* Ni$_2$PtSi$_6$(101) surface [C2/c, #15], nonmagnetic calculation: r2SCAN workfunction 4.68 eV
* Cd$_3$Cl$_4$F$_2$H$_{12}$I$_6$O$_3$ [Cm, #8]: r²SCAN+rVV10 ρ 3.80 g/cm^3, atomisation energy per atom 2.81 eV/atom
* Ho4IrAl [F-43m]: r2SCAN ρ 9.77 g/cm^3, energy relative to competing phases -18 meV atom⁻¹, DOS at the Fermi level 0.58 per eV per atom
* AgAlBe$_2$O$_4$(10$\bar{1}$2) surface [P$\bar{3}$m1, #164]: r²SCAN+rVV10 surface energy γ 1.84 J/m^2
* Th13O14Te12 [P4/nmm]: r²SCAN+rVV10 volume 21.2 Å^3/atom
* Ba$_3$Hf$_2$NbO$_{12}$Ta [R3m, #160]: HSE06 volume 14.3 Å^3/atom
* Br$_2$OPr$_2$ [P$\bar{4}$m2, #115]: HSE06 (remark: 4f levels left out) calculated E$_{gap}$ 0.74 eV
* LaRu$_3$Ta$_2$ [P4/mmm, #123]: r²SCAN, harmonic lowest Γ-point optical phonon frequency (r2SCAN, negative if imaginary) 61 cm-1, highest optical phonon frequency at the Gamma point calculated with r2SCAN without LO/TO splitting 232 cm-1, r2SCAN frequency of the softest cell-doubling mode (imaginary shown as negative) -37 cm-1, r2SCAN imaginary soft-mode frequency (most negative value, 0 if none) -37 cm-1, phonon cutoff frequency from r2SCAN 232 cm-1
* HgK$_2$Te$_4$Ti [I$\bar{4}$2m, #121]: r²SCAN+rVV10 bulk modulus B 23 GPa
* NaTl9Te6 [I4/m], interstitial H: r2SCAN ΔM$_{tot}$ of the cell on adding one H atom 0.00 Bohr magnetons
* ordered In$_{0.8}$Al$_{0.2}$N [Cm, #8]: r2SCAN mean sound velocity (Debye average) 3.56 km/s, max. P-wave velocity V$_P$ over all directions 6.50 km/s, minimum sound velocity over all directions 2.62 km/s, characteristic acoustic impedance of the polycrystalline material 39.2 MRayl, Cahill minimum thermal conductivity κ$_{min}$ at 300 K 1.01 W/(m·K)
* CuI$_2$Na(11$\bar{2}$0) surface [P3m1, #156]: the study of adsorption in HSE06+D4 (starting from r²SCAN's structures) CO adsorption energy (HSE06+D4) -0.58 eV